First-principles data

crystal & system & method & remark & log10 of the pre-exponential factor for the reaction from the adsorbed state in s⁻¹ at 250 °C & lg(k/s⁻¹) for the reaction starting from the adsorbed state, 250 °C \\
\hline
dried a-SiO2 substrate with strained Si exposed at the surface and free OH at 1.4 groups/nm² & reaction [C2H6N]* + Ru(EtCp)2 → EtCp* + [C2H6N]Ru(EtCp) (Ru(EtCp)2 = bis(ethylcyclopentadienyl)ruthenium) at a full inhibitor layer of (dimethylamino)trimethylsilane (bound by SiMe3(NMe2) → SiC3H9* + C2H6N*; 0.7 per nm²), in-plane cell area 1.45 nm², pressure of the gas 10 Pa & transition-state theory on r2SCAN+rVV10 & not checked against measurements; a higher saddle may lie on the way; from a constrained structure, not a true saddle; one patch of a glass that a learned potential made; the slab has a lower form; with estimated vibrations & 11.1 & -31.5 \\